Computed values

With RPBE-D3//r²SCAN+rVV10, we obtain for Co(MeCp)2 adsorbed on α-cristobalite SiO2(101) with 4.9 single silanols per nm² (non-dissociative adsorption, θ = 0.61 nm⁻²) (remark: the same calculation in r2SCAN+rVV10 missed its lab check) an energy of adsorption, negative when adsorption is favorable of -0.70 eV. Calculations on Mo(NtBu)2(NMe2)2 adsorbed on Si(100)-(2×1), with one H on each dimer atom (non-dissociative adsorption, θ = 0.42 nm⁻²) with rev-vdW-DF2//r²SCAN+rVV10 (remark: not checked against measurements) yield an energy of adsorption, negative when adsorption is favorable of -0.63 eV. With HSE06-D3//r²SCAN+rVV10, we obtain for BMe3 adsorbed on fluorinated α-Al2O3(0001), with 15.3 bridging F per nm² (coverage 0.73 per nm², intact) (remark: not checked against measurements) an energy of adsorption, negative when adsorption is favorable of -0.37 eV. With r²SCAN+rVV10 in VASP, we obtain for TiI₄ adsorbate on a fluorinated m-HfO₂(1̄11) slab, 18.3 F atoms/nm² (non-dissociative adsorption, θ = 0.76 nm⁻²) (remark: not checked against measurements; the surface is metastable, as it has a lower form; a bond of the surface opens) an energy of adsorption, negative when adsorption is favorable of -0.58 eV. With r²SCAN+rVV10//rev-vdW-DF2, we obtain for adsorbed CH₃CH(CH₃)CH₂CH(CH₃)CH₃ on Ru(101̄5) (remark: the same calculation in rev-vdW-DF2 missed its lab check) an Ead (negative = bound) of -1.46 eV and a ΔE_form (ref. CH₄(g) and H₂(g)) of 2.79 eV. Calculations on RuCp2 adsorbed on β-Si3N4(0001) with 6.0 NH2 and 6.0 NH per nm² (non-dissociative adsorption, θ = 0.67 nm⁻²) with ωB97M-V//r²SCAN+rVV10 (remark: not checked against measurements) yield an energy of adsorption, negative when adsorption is favorable of -0.62 eV. With optB88-vdW//rev-vdW-DF2, we obtain for SiO on O-precovered Mo(110) (10.7 O/nm²) (surface cell area 1.12 nm²) (remark: the same calculation in rev-vdW-DF2 missed its lab check on clean surfaces; the layer has a lower arrangement that the search missed) an Ead (negative = bound) of -2.65 eV and a ΔΔE_ads vs. clean surface (positive = weaker binding) of 0.60 eV.